Crystal	Symmetry	System	Theory	Remark	Result
LuNpON	Pmma	-	r2SCAN	-	mean atomic volume 17 Å3/atom
Ca₂MnPd₃Sb₄	P4̄m2	-	r2SCAN + SOC	-	orbital moment per Mn atom (M ∥ c) 0.020 μB; orbital magnetic moment of manganese with spins along the a axis 0.019 μB
1L-GeBi₂Te₄/1L-ZnPS₃	-	-	r2SCAN+rVV10	-	interfacial dipole shift 0.061 eV
La₅AuZn₂	I4/mcm	197Au Mössbauer spectroscopy	r2SCAN	-	Au quadrupole splitting -0.96 mm/s; Au-site V_zz -9.04 ×10²¹ V/m²; asymmetry parameter η of the Au EFG tensor 0.00
BaIrSi	P4/nmm	-	r2SCAN+rVV10	-	ρ × λ (worst axis) 69.0 ×10⁻¹⁶ Ω m²
VAuGa	P21/m	-	r2SCAN	-	absolute value of the nuclear quadrupole coupling constant of gold 248 MHz; highest nuclear quadrupole resonance frequency of gold 126 MHz
F-43m CuCl(110) on Fd-3m Si(110), fit 2	-	-	HSE06	this method missed its lab check	VBO (film relative to the substrate) 0.42 eV
Ba₃Sr₂Bi₃	P6₃/mcm	-	r2SCAN+rVV10	-	E_f -1.1 eV per atom
Fr₅OsO₆	C2/m	189Os Mössbauer spectroscopy	r2SCAN	-	eQV_zz(Os) 10.08 mm/s; Os-site V_zz 14.2 ×10²¹ V/m²; asymmetry parameter η of the Os EFG tensor 0.50
Ca₂Mg₂CuP₃	P6₃/mmc	valence-band holes	HSE06 + SOC	-	maximum power factor per unit relaxation time (PF/τ) at 300 K 9.7 ×10¹⁰ W/(m K² s); maximum power factor per unit relaxation time (PF/τ) at 600 K 20 ×10¹⁰ W/(m K² s); maximum power factor per unit relaxation time (PF/τ) at 900 K 30 ×10¹⁰ W/(m K² s)
BaNiNpO₆	C2	-	r2SCAN+U	-	Ba RMS displacement per axis at 298 K 0.102 Å; Ni RMS displacement per axis at 298 K 0.087 Å; Np RMS displacement per axis at 298 K 0.077 Å; O RMS displacement per axis at 298 K 0.111 Å
Rb₂Fe₂Cl₇	C2/m	-	r2SCAN+U+rVV10 shifted to the HSE06 gap	-	refractive index for 589 nm light polarised at an angle of 4° to the a-axis 0.42; refractive index n_b at 589 nm 1.73; principal refractive index at 589 nm (axis nearly normal to the ab plane) 1.76
VRu₃Ir	P2₁/m	193Ir Mössbauer spectroscopy	r2SCAN	-	Ir quadrupole splitting 0.70 mm/s; Ir-site V_zz 4.29 ×10²¹ V/m²; asymmetry parameter η of the Ir EFG tensor 0.58
Ca2B2O5	P212121	electrons	r2SCAN + SOC	-	Seebeck coefficient α for a doping density of 1e+18/cm³ at 300 K -417 μV/K; Seebeck coefficient α for a doping density of 1e+19/cm³ at 300 K -225 μV/K; Seebeck coefficient α for a doping density of 1e+20/cm³ at 300 K -76 μV/K
PuGa	Immm	-	r2SCAN	-	lowest-energy plasmon 13.15 eV
zincblende ZnO	-	In_Zn, optimal growth conditions for forming the defect	r2SCAN with HSE06 band edges	further charges may be stable	defect formation energy E^f for a mid-gap Fermi level -0.66 eV